Calculated properties

C5 Ge1 Si4 (P3m1, No. 156), in the unit cell of SnSi₄C₅
functional: GW (G0W0 from r2SCAN)
calculated lowest direct bandgap: 4.063 eV

C₄H₅N₃O₅ (P1̄, No. 2), ε_biax = -2.4% in the (001) plane
functional: DSH
calculated lowest direct bandgap: 5.365 eV

C₂HCl₅ (Pnma, No. 62), +2.4% [001] uniaxial strain, lateral dimensions fixed
functional: HSE06+D3(BJ)
calculated lowest direct bandgap: 6.110 eV

Ga2Al5As4Sb3 (R3m)
functional: r²SCAN
calculated lowest direct bandgap: 0.145 eV

As2 Ba1 F8 (C2/m, No. 12)
functional: vdW-DF-cx
calculated lowest direct bandgap: 4.481 eV

Al1 Na1 S1 Te1 (I2₁2₁2₁, No. 24)
functional: M11
calculated lowest direct bandgap: 8.029 eV

Cd1 Li2 S2 Se2 Si1 (Cc, No. 9), ε_biax = +1.5% in the (001) plane
functional: GLLB-SC
calculated lowest direct bandgap: 3.333 eV

Al1 Cl4 Hg2 Tl1 (Cm, No. 8)
functional: r²SCAN
remark: doubtful
calculated lowest direct bandgap: 1.996 eV

Ba2 Cd1 F2 Se2 (P4̄m2, No. 115), sheared by +3.6% between the [100] and [001] axes
functional: GGA-PBEsol
calculated lowest direct bandgap: 1.890 eV

Al8 As3 P1 Sb4 (C2, No. 5), under uniaxial strain of -0.75% in the [010] direction
functional: mBJ+SOC
calculated lowest direct bandgap: 1.680 eV

C₈H₁₈N₂O₄ (C2/m, No. 12), pressure: 4 GPa
functional: evGW0@r2SCAN
calculated lowest direct bandgap: 8.199 eV

Ca2CdZnSe4 (I-42m)
functional: HSE06
calculated lowest direct bandgap: 2.664 eV